First-principles data

- Mg2CuInSe4 (Cm): r2SCAN+rVV10 (remark: doubtful: the gap is so narrow that the bands may be inverted) conduction-band effective mass 0.10 m_e
- NbYSe<sub>4</sub> (I4<sub>1</sub>/a): PBEsol conduction-band effective mass 1.06 m_e
- CsRbZn2P2 (P-3m1): r2SCAN conduction-band effective mass 0.40 m_e
- Na2In3Br4Cl (C2/m): r2SCAN (remark: doubtful) conduction-band effective mass 0.45 m_e
- ordered Mg<sub>0.2</sub>Cd<sub>0.2</sub>Zn<sub>0.6</sub>S (R3m): PBEsol conduction-band effective mass 0.18 m_e
- LuH<sub>2</sub>I (R-3m): rVV10 conduction-band effective mass 1.59 m_e
- ordered Zn<sub>2</sub>Se<sub>0.5</sub>S<sub>0.5</sub>Po (I-4): r2SCAN conduction-band effective mass 0.07 m_e
- CdSb<sub>2</sub> (Pna2<sub>1</sub>): r2SCAN conduction-band effective mass 0.13 m_e
- InB<sub>3</sub>N<sub>4</sub> (P-43m): LDA conduction-band effective mass 0.90 m_e
- ordered Cs<sub>0.5</sub>Na<sub>0.5</sub>H (R3m): r2SCAN (remark: doubtful) conduction-band effective mass 0.43 m_e
- Cu<sub>2</sub>Sc<sub>2</sub>Ba<sub>3</sub>O<sub>5</sub>Se<sub>2</sub> (I4/mmm): PBEsol conduction-band effective mass 0.42 m_e
- ordered Cd<sub>0.25</sub>Mg<sub>0.75</sub>Se<sub>0.25</sub>Te<sub>0.75</sub> (Amm2): HSE06 conduction-band effective mass 0.18 m_e
- CaTa2O6 (C2/m): PBEsol conduction-band effective mass 1.18 m_e
- TiBi<sub>2</sub>ZnO<sub>6</sub> (R3): PBEsol conduction-band effective mass 1.28 m_e
- Sr<sub>4</sub>GeS<sub>5</sub> (I4/mmm): WC conduction-band effective mass 0.23 m_e
- ordered In<sub>0.8</sub>Al<sub>0.2</sub>P<sub>0.6</sub>Sb<sub>0.4</sub> (Imm2): r2SCAN conduction-band effective mass 0.06 m_e